First-principles data

When Zr substituting for Hf at the (011) twin boundary in monoclinic HfO2 (charge 0, one solute atom per 1.13 nm²) is calculated with GGA-PBEsol (remark: not checked against measurements; the cut leaves faces that lie above the crystal's plain ones), the change in ideal work of separation per segregant atom, Rice-Wang thermodynamic model, segregant at its most favourable site on either fracture surface (negative if embrittling) is -0.12 eV.
When the complex formed by a Ga substitutional on Si and a S substitutional on O (Ga(Si)–S(O)) in α-quartz SiO2 in #154 (charge +2, spin 1/2, about C1 symmetry, nucleus: Ga with 4 O at 1.74 to 2.01 Å, part of the defect, 3.6 Å from the atom with the most spin) is calculated with DD-PBE0 on HSE06 geometries, the e²qQ/h for ⁶⁹Ga is 66.1 MHz and the Voronoi spin population of the atom is -0.001 electrons.